DFT results

the gas-phase reaction cyclo[CH(SiI3)CHCHCHCH] → cyclo[C(SiI2)CHCHCHCH] + HI; ωB97M-V//PBE0-D3(BJ) (remark: not checked against measurements); molar enthalpy of reaction at 298 K 269.6 kJ/mol
benzotriazole adsorbed on dried amorphous SiO2, with strained, exposed Si and 1.4 free OH per nm², coverage 0.69 per nm², intact; rev-vdW-DF2//r²SCAN+rVV10 (remark: the same calculation in r2SCAN+rVV10 missed its lab check; one small patch, and a learned potential made the glass; the surface is metastable, as it has a lower form); ΔE_ads (negative means binding) -1.62 eV
amorphous phase of In-Ga-Zn-O with 3:1:2 cation stoichiometry, In atom (bonded to 5 O and 1 H; to 6 O without the defect; 1.88 Å from the defect) at interstitial H (charge -1; as H on metal; nearest metals Zn at 1.8 Å, In at 1.9 Å, Zn at 2.5 Å, In at 2.7 Å and Ga at 3.3 Å); LAK on r²SCAN geometries (remark: such values missed their lab check, which had only other elements; a learned potential made the glass; usually not the lowest form at this charge; includes a lasting rearrangement of the glass); ¹¹⁵In C_Q 151 MHz
elementary step Al(CH3CH(CH2)CH3)F* → F* + Al(CH3CH(CH2)CH3)* on the Al/Co termination of CoAl(110); RPBE//rev-vdW-DF2 (remark: this method puts whole depositions too far uphill); ΔE_r (each adsorbed species calculated separately) 0.53 eV
transition state of the gas-phase ligand exchange Ru(C2H5)Cp(CO)2 + Al(CH3)2Cl → RuCpCl(CO)2 + Al(C2H5)(CH3)2, singlet path; ωB97X-D3(BJ); length of the developing aluminum–carbon bond 2.04 Å; Mayer bond order between the bond-forming Al and C atoms 0.79
diamond cubic Si in Fd-3m, Sn on Si's site next to interstitial C, charge -1, spin 1/2, about Cs symmetry; DD-PBE0 on HSE06 geometries (remark: probably depends on the cell's size); sum of C atomic spin populations 0.01 electrons; sum of Si atomic spin populations 0.97 electrons; sum of Sn atomic spin populations 0.03 electrons
substitutional H on an O site (H_O) in low-density amorphous InGaZnO4 (4.75 g/cm³), charge 0, with H bonded to In at 1.90 Å, In at 1.97 Å, and 2.65 Å from the nearest O; DFT (r2SCAN) (remark: a learned potential made the glass); QTAIM charge of H -0.39 e
neutral complex [WO(C4H4O6)(OH)2(H2O)] in water, octahedral, singlet, ligand bound by 1 alcohol O and 1 carboxyl O, protonated at alcohol O and carboxyl O; ligand, in any protonation state: L-tartrate; B3LYP-D4/C-PCM with 12 explicit outer waters; mean bond length from W to the ligand's alcohol O 1.955 Å; ⟨r(W–O_carboxyl)⟩ 2.093 Å; mean W–oxo bond distance 1.724 Å; average W–OH bond length 1.865 Å; average W–O_w bond distance 2.366 Å; number of hydrogen bonds accepted from the solute by outer-shell water molecules 4
rock salt-type AlN:Zn,Ta (33.3% Zn, 16.7% Ta, relative to all cations), stress-free, one quasi-random Al24Zn16Ta8N48 cell; DFT (r2SCAN) (remark: not checked against measurements); cell parameter a 4.227 Å
tetragonal (P42/nmc) ZrO2, clamped to the polar phase's (101) plane at -3% biaxial strain, in its own lowest orientation; DFT-LDA (remark: not checked against measurements); smallest of the three pseudocubic lattice parameters 4.866 Å; intermediate-length cell edge in the pseudocubic setting 5.060 Å; long-axis lattice parameter of the pseudocubic cell 5.127 Å
CH2CCHC(ads) → CHCCHC(ads) + H(ads) on the Co(0001) surface; r²SCAN+rVV10//rev-vdW-DF2 (remark: the same calculation in rev-vdW-DF2 missed its lab check); activation energy (E_a) relative to the adsorbed reactant state 0.31 eV
Si(OSiH3)(CH3)2–OSiH3 + H3PO4 (aqueous Si–O cleavage, low-k organosilicate cluster model), 3 further explicit waters, etchant at 1 mol/L, direct path with no adduct; ωB97M-V/SMD//B3LYP-D4 (remark: this method missed its lab check); ΔG‡ component at 25 °C from the electronic energy in vacuum -25.9 kJ/mol; solvation contribution to the Gibbs free energy of activation (implicit solvent, 25 °C) 55.1 kJ/mol; ΔZPVE term in ΔG‡ (25 °C) 3.1 kJ/mol; ΔH‡_thermal (25 °C, excl. ZPE) -2.7 kJ/mol; entropy correction (-TΔS) to the Gibbs activation energy at 25 °C 64.4 kJ/mol